Compound, System, Functional, Remark, Bond length Hf-N [Å], Shortest bond length Hf-C [Å], Longest bond length Hf-C [Å], Shortest bond length Hf-O (to the surface) [Å], Longest bond length Hf-O (to the surface) [Å], Height above the adsorbate-free surface's top heavy atom [Å]
(101) face of alpha-cristobalite SiO₂ carrying 4.9 hydroxyls per square nanometre as single silanols, "Hf atom (in C7H10HfN; bonded to N and 6 C, and to 2 O of the surface) of the adsorbed product of the step O-Hf(C5H5)(NMe2)2* → O-Hf(C5H5)(NMeCH2)* + HNMe2 (earlier: HfCp(NMe2)3 binds at O-H and loses NMe2 as HNMe2), coverage = 0.61/nm2", r2SCAN+rVV10, the product may have lower forms, 2.06, 2.18, 2.54, 1.97, 2.35, 1.3